First-principles data

At the MGGAC level, rhombohedral CsInTlBi [R3m] (constrained to the CsLiTlBi lattice) (remark: doubtful) shows a CBM effective mass of 0.13 mₑ.
At the WC level, cubic MnAu3 [Pm-3m] (remark: not the ground state) shows a volume per atom of 16.9 A^3/atom.
At the PET-OMat-S (machine-learned potential) level, rutile vanadium dioxide (remark: doubtful: it relaxed to a cell whose proportions differ from the given one's by over 8%) shows a highest Γ-point phonon frequency of the simulation cell of 785.3 cm-1.
At the N12 level, rhombohedral HgZn3S3Te [R3m] shows a ΔHf of -0.45 eV per atom.
According to SevenNet-0 (machine-learned potential), Mg2LuWO6 [R3] has a volume per atom of 11.7 A^3/atom.
According to r²SCAN, monoclinic Cd3Zn4Te7 [Cm] has a volume per atom of 31.3 A^3/atom.
At the MACE-MPA-0 (machine-learned potential) level, tetragonal TiCr2Pt9 [P4/mmm] (remark: without LO-TO splitting) shows a highest optical phonon frequency at Γ of 210 cm-1.
At the SevenNet-l3i5 (machine-learned potential) level, TaTiPt10 [C2/m] shows a minimum optical phonon frequency ω_min at the Γ point (imaginary modes negative) of 51.30 cm-1.